Computed values

At the PBE level, rhombohedral Hf₂CSi (R3̄m) (on the lattice of Nb2CSi) shows a computed electronic band gap of 0.00 eV.
According to PBEsol, rhombohedral AlBiO₃ (started as R3c) has an average volume per atom of 11.0 Å^3/atom.